Computed values

According to HSE06, a (1 0 1)-oriented surface of CoGe2 (cobalt digermanide) [I4/mcm] (3.8 Å thick) has an electron work function of 4.75 eV. According to optB88-vdW, Hf substituting for V in VIr3 [Pm-3m] (1 in 8) has a near-Fermi-level density of states (DOS, window half-width ≈ 0.4 eV) of 0.614 states/eV per atom. At the PBEsol level, a neutral Mg-on-S antisite in NaMgSO4F [C2/c] (32-atom cell) shows a photon energy at which the absorption coefficient reaches 10 μm⁻¹ of 7.374 eV, an optical reflectivity at a wavelength of 589 nm of 3.530 %, a real refractive index (589 nm) of 1.427, an imaginary refractive index (589 nm) of 0.163, a real refractive index (193 nm) of 1.758 and an imaginary refractive index (193 nm) of 0.106. According to HSE06, Cd2Hg3S2Te3 [Cm] has a computed band gap of 0.00 eV. According to PBEsol, Se at the S position (site 2 of 3) in Y6SiS5 [C2/m] (20% Se-doped) has a near-Fermi-level density of states (DOS, window half-width ≈ 0.4 eV) of 0.368 states/eV per atom. According to r2SCAN, the (100) surface of TlNiO3 [Pnma] (10.6 Å film) has a nearest-neighbor distance averaged over all atoms of 1.961 angstrom, a z_max − z_min of the slab's atomic positions of 9.864 angstrom and a separation of the closest pair of atoms of 1.832 angstrom. According to r2SCAN, a (1 0 1)-oriented La2Cu2Ga surface [P4/mbm] (5.2 Å thick) has an electron work function of 2.52 eV. At the PBEsol level, In substituting for Al (7-fold site) in Sr3Au2Al7 [C2/m] (1 in 21) shows a substitution energy of 0.05 eV. At the r2SCAN+D3(BJ)-ATM level, a (10-10)-oriented Sr2Zn6Ga3 surface [P-62m] (13.3 Å thick) shows a near-Fermi-level density of states (DOS, window half-width ≈ 0.2 eV) of 0.397 states/eV per atom. At the HSE12 level, Cu6BiO8 [Fm-3m] shows a near-Fermi-level density of states (DOS, window half-width ≈ 0.4 eV) of 0.386 states/eV per atom. At the PET-MAD-S 1.6+D3(BJ) (machine-learned potential) level, Zn2SnGeS6 [R3] shows an E_f of -0.59 eV/atom. At the r2SCAN level, Sc3Zn2Ga [P-3m1] shows a near-Fermi-level density of states (DOS, window half-width ≈ 0.4 eV) of 0.634 states/eV per atom. According to HSE06, a neutral Ga-on-Zr antisite in Zr3RhGa5 [P31m] (27-atom cell, from the pure elements) (remark: doubtful: it includes the strain energy of another functional's geometry) has a formation energy of 2.20 eV. According to r2SCAN+SOC, a neutral Ga-site vacancy (site 2 of 5) in InGa5N5Sb [P3m1] (36-atom supercell) has a near-Fermi-level density of states (DOS, window half-width ≈ 0.4 eV) of 0.102 states/eV per atom. At the PBEsol level, YSc5C2 [C2/m] (remark: doubtful: it relaxed to a cell whose proportions differ from the given one's by over 8%) shows a V/N of 19.7 Å³ per atom. According to BEEF-vdW, a (1 1 0)-oriented Ti5Co3Al2 surface [P4/mmm] (6.1 Å thick) has a magnetic moment per atom of 0.03 μB per atom. At the PBEsol level, a neutral Co-on-Ir antisite defect (next to 2 Co and 10 Ir) in Ir3Co [Pmmm] (32-atom host supercell, Ir-rich regime) shows a formation energy of 0.11 eV. At the MACE-MPA-0+D3(BJ) (machine-learned potential) level, a (1 0 0)-oriented CdHg2S3 surface [I-4m2] (6.2 Å thick) shows a surface energy γ of 0.44 J m-2. According to r2SCAN+SOC, a neutral Ir-on-W antisite defect (site 3 of 5) in W5MoIr5Cu [Pm] (24-atom supercell) has a near-Fermi-level density of states (DOS, window half-width ≈ 0.4 eV) of 0.589 states/eV per atom. At the LDA level, substitutional Co in bcc vanadium metal (12.5% Co-doped) shows a near-Fermi-level density of states (DOS, window half-width ≈ 0.4 eV) of 1.260 states/eV per atom. According to PBEsol, O substituting for N (site 4 of 4) in Ta7NbN4 [P3m1] (1 in 16) has a substitution energy of -0.08 eV. According to HSE06, a (0 0 1)-oriented Tl2HgGeTe4 surface [I-42m] (10.5 Å thick) has a computed band gap of 0.00 eV. According to r2SCAN, Pb6Sn2Se2AsTe5 [Cm] (two dopants in close proximity) (remark: doubtful: the cell, or its vacuum, may be too small for this result) has a pairwise interaction energy ΔE_int (positive = repulsive) of -0.069 eV. According to LDA, a neutral P-on-Ge antisite in tetragonal GeP [I4mm] (32-atom cell) has a near-Fermi-level density of states (DOS, window half-width ≈ 0.4 eV) of 0.246 states/eV per atom.